Calculated properties

Q: What does r²SCAN give for orthorhombic CaPbCu$_4$O$_6$ in Pmm2 (1/1 SL)?
A: The average distance from Pb to its 6 nearest neighbors is 2.586 Å.